GeSi7 (Cmm2)
functional: PBEsol
elastic Debye temperature θD: 489.1 K

tetragonal Mg4CuAl (I422, tetragonal)
functional: PBEsol
formation enthalpy: 0.0 eV/atom

monoclinic Fr3Cs3H2F4 (C2/m, monoclinic)
functional: r2SCAN
remark: without LO-TO splitting
highest phonon wavenumber at q = 0 (without LO–TO splitting): 678 cm^-1

tetragonal Zn2AsI (I-42d, tetragonal)
functional: PBEsol
electron band mass: 0.10 m₀

trigonal CuAsSe (P-3m1, trigonal)
functional: RPA@r2SCAN
formation enthalpy: -0.1 eV/atom

orthorhombic KRbCrH5 (Pmmm, orthorhombic)
functional: PET-OMat-S (machine-learned potential)
remark: not the ground state
shear modulus (VRH average): 12.07 GPa
Young's modulus E in the Hill approximation: 29.82 GPa
ω_max(Γ) of the simulation cell: 1501 cm^-1
mixing energy relative to Rb2CrH5 and K2CrH5 in the P4/mmm structure: 0.168 meV/atom
Poisson's ratio from the Hill-averaged bulk and shear moduli: 0.236
vL (polycrystal): 4.003 km s⁻¹

tetragonal TaCuAl2 (P4/mmm, tetragonal)
functional: PBEsol
formation enthalpy: -0.3 eV/atom

AlGa2B2P5 (Imm2)
functional: HSE06
ω_max(Γ) of the simulation cell: 713.4 cm^-1
mixing energy relative to Al3B2P5 and Ga3B2P5 in the Imm2 structure: -2.746 meV/atom

tetragonal BaPdPbSi2 (I4mm, tetragonal), at the lattice parameters of BaPdGeSi2
functional: optB88-vdW
computed bandgap: 0.0 eV

orthorhombic TlNbO4 (Pnc2, orthorhombic)
functional: r2SCAN
hole eff. mass (directional harmonic avg.): 1.853 m₀

tetragonal Nb2RhNiCu2Al2 (P-4m2, tetragonal)
functional: r2SCAN
bulk resistivity at room temperature: 68 μΩ-cm

rhombohedral Ba4CaTe5 (R-3m, rhombohedral)
functional: HSE06
formation enthalpy: -2.0 eV/atom

tetragonal HfRhPtSi (I-4m2, tetragonal)
functional: PET-OMat-S (machine-learned potential)
remark: doubtful: the cell is unstable against strain in DFT
C11: 197.4 GPa
C12: 240.9 GPa
C13: 120.1 GPa
C33: 320.2 GPa
C44: 36.67 GPa

monoclinic Cu3Sn4 (C2/m, monoclinic), [100]–[010] shear strain: +1.12%
functional: PBEsol
remark: without LO-TO splitting
highest phonon wavenumber at q = 0 (without LO–TO splitting): 188 cm^-1

Mg2STe (P3m1), +0.75% biaxial strain in the (0001) plane
functional: rSCAN
energy relative to the unstrained structure: 0.645 meV/atom
avg. in-plane stress (+ = tension): 0.574 GPa

ZrNb2Pt (P42/mmc)
functional: PBEsol
near-Fermi-level density of states (DOS, window half-width ≈ 0.2 eV): 0.735 states/eV per atom
shear modulus (VRH average): 89.79 GPa
Young's modulus E in the Hill approximation: 233.8 GPa
C11: 382.4 GPa
C12: 120.6 GPa
C13: 103.7 GPa

hexagonal NiGa2Al6 (P-62m, hexagonal)
functional: r2SCAN-L
volume per atom: 16 A^3/atom

tetragonal Sc2MoSi5 (I4mm, tetragonal)
functional: HSE06
near-Fermi-level density of states (DOS, window half-width ≈ 0.2 eV): 0.415 states/eV per atom

Al2SiTe (I-42d)
functional: PBEsol
elastic Debye temperature θD: 330.6 K

rhombohedral InAl6N7 (R3m, rhombohedral), +1% [0001] uniaxial strain
functional: PBEsol
energy relative to the unstrained structure: 1.331 meV/atom
uniaxial stress (+ tensile, − compressive): 3.828 GPa

Ag2TlGaSSe3 (P1)
functional: LDA
formation enthalpy: -0.3 eV/atom

monoclinic RuAl3 (C2/c, monoclinic)
functional: N12
near-Fermi-level density of states (DOS, window half-width ≈ 0.2 eV): 0.717 states/eV per atom

BeZn2S3 (Imm2)
functional: PET-OMAD-S (machine-learned potential)
compression modulus: 81 GPa

monoclinic ZnGaAlS2O2 (C2, monoclinic)
functional: MS-PBEl
remark: doubtful: it includes the strain energy of another functional's geometry
formation enthalpy: -1.4 eV/atom